Calculated properties

hexagonal rhenium triboride (#194), (10-12) facet by r2SCAN → specific surface energy 1.70 J m⁻²
tetragonal strontium mercury hydride (Sr$_3$Hg$_2$H$_4$) (#139), (1 0 7) facet by r2SCAN → specific surface energy 0.55 J m⁻²
RhSn (P-62m), (20-21) surface by PBEsol → specific surface energy 1.48 J m⁻²
monoclinic lanthanum metaborate (#5), (1 1 1) facet by r2SCAN (remark: perhaps lowered by a distortion) → specific surface energy 1.12 J m⁻²
B27 hafnium monoboride, (1 0 2) facet by r2SCAN → specific surface energy 2.54 J m⁻²
rhombohedral Ca$_2$Mg$_2$Cu$_6$Zn$_9$ intermetallic (#166), (21-31) facet by r2SCAN → specific surface energy 1.13 J m⁻²
cubic V$_6$Mg$_4$N$_{12}$Te (#217), (3 1 0) facet by r2SCAN (remark: may be polar) → specific surface energy 1.53 J m⁻²
hexagonal gold tin antimonide (Au$_3$Sn$_2$Sb) (#194), (10-12) facet by r2SCAN+rVV10 (remark: perhaps lowered by a distortion) → specific surface energy 0.73 J m⁻²
monoclinic BaPTe$_3$ (#14), (1 0 -1) facet by r2SCAN → specific surface energy 0.18 J m⁻²
trigonal GaInSiSe$_2$ (#156), (0001) facet by r2SCAN+rVV10 → specific surface energy 0.13 J m⁻²
orthorhombic palladium platinum sulfide (PdPt$_4$S$_5$) (#66), (1 3 1) facet by r2SCAN → specific surface energy 1.00 J m⁻²
cubic V$_2$W intermetallic (#227), (1 1 1) facet by r2SCAN → specific surface energy 3.48 J m⁻²
rhombohedral copper aluminum titanium sulfide (Cu$_5$Al$_9$TiS$_{20}$) (#166), (01-12) facet by r2SCAN → specific surface energy 0.73 J m⁻²
orthorhombic yttrium osmium beryllium boride (YOsBeB) (#33), (2 1 0) facet by r2SCAN → specific surface energy 2.24 J m⁻²
orthorhombic lead bismuth titanium oxide (Pb$_2$Bi$_2$Ti$_4$O$_{13}$) (#44), (1 0 1) facet by r2SCAN → specific surface energy 0.61 J m⁻²
orthorhombic BeGeN$_2$ (#26), (0 1 0) facet by r2SCAN+rVV10 → specific surface energy 1.46 J m⁻²
cubic potassium neodymium titanium oxide (KNdTi$_2$O$_6$) (#225), (1 0 0) facet by r2SCAN+rVV10 (remark: perhaps lowered by a distortion) → specific surface energy 1.28 J m⁻²
monoclinic calcium indium selenide (CaIn$_4$Se$_7$) (#5), (2 0 1) facet by r2SCAN (remark: may be polar) → specific surface energy 0.48 J m⁻²
NH4WO3 (P-4m2), (112) surface by r2SCAN → specific surface energy 0.55 J m⁻²
orthorhombic hafnium boride (Hf$_2$B$_3$) (#63), (0 1 0) facet by r2SCAN+rVV10 → specific surface energy 2.51 J m⁻²
orthorhombic germanium ditelluride (#43), (1 0 0) facet by r2SCAN → specific surface energy 0.23 J m⁻²
monoclinic TiZn$_2$GeN$_4$ (#7), (1 1 0) facet by r2SCAN (remark: may be polar) → specific surface energy 1.81 J m⁻²
rhombohedral iridium aluminum silicide (IrAlSi$_6$) (#148), (02-21) facet by r2SCAN (remark: perhaps lowered by a distortion) → specific surface energy 0.83 J m⁻²
orthorhombic sodium barium bromide (NaBaBr$_3$) (#63), (0 1 0) facet by r2SCAN → specific surface energy 0.26 J m⁻²
trigonal Sc$_3$P$_2$S (#164), (01-12) facet by r2SCAN → specific surface energy 0.79 J m⁻²
tetragonal MnCo$_2$Ga$_4$ intermetallic (#123), (1 0 0) facet by r2SCAN → specific surface energy 1.48 J m⁻²
orthorhombic palladium copper hydride (Pd$_2$Cu$_2$H$_3$) (#65), (1 1 0) facet by PBEsol → specific surface energy 0.57 J m⁻²
tetragonal zirconium silicide (Zr$_4$Si$_7$) (#115), (1 0 3) facet by r2SCAN → specific surface energy 1.76 J m⁻²
Li3Mn3Sn2 (Pn-3m), (110) surface by r2SCAN → specific surface energy 0.86 J m⁻²
monoclinic lanthanum aluminum oxide (La$_4$Al$_2$O$_9$) (#14), (2 0 -1) facet by r2SCAN → specific surface energy 1.14 J m⁻²
orthorhombic gadolinium titanium niobate (#33), (3 1 0) facet by r2SCAN → specific surface energy 1.06 J m⁻²
orthorhombic nickel platinum sulfide (NiPtS$_2$) (#47), (1 0 2) facet, no spin by r2SCAN → specific surface energy 0.98 J m⁻²